First-principles data

HSE06 run on V_Si defect in the near-interface region of SiO2-on-Si0.75Ge0.25(110) with Si0.75Ge0.25 pseudomorphically strained to Si, 6.5 Å into Si0.75Ge0.25 from interface 2, local environment 2 Ge + 2 Si (remark: one site in one model; this method missed its lab check) finished: vertical charge transition level above the Si0.75Ge0.25 VBM (charge 0 → -1) = 0.80 eV, ionic relaxation energy in charge state -1 after a vertical transition from charge state 0 = 0.21 eV, vertical charge transition level above the Si0.75Ge0.25 VBM (charge -1 → 0) = 0.37 eV, ionic relaxation energy in charge state 0 after a vertical transition from charge state -1 = 0.23 eV, 1D configuration coordinate offset ΔQ, charge states 0/-1 = 4.1 amu^½ Å